Crystal  Space group  Case  Theory  Remark  Surface energy σ [J/m2]
BiCa$_{4}$Te$_{2}$I (100) surface  I4/mmm  9.5 Å film  PET-MAD-S 1.6 (machine-learned potential)  -  0.35
Co4NiAl5  P4/mmm  (110) surface, 8.0 Å film  SG4  doubtful: it includes the strain energy of another functional's geometry  2.37